DFT results

## AlGa4Cu3V12N4 [P1], (0 1 1) surface
r2SCAN results
specific surface energy: 2.55 J/m2

## Co4MnV3 [Im-3m], (2 1 1) surface
r2SCAN+rVV10 results
specific surface energy: 3.27 J/m2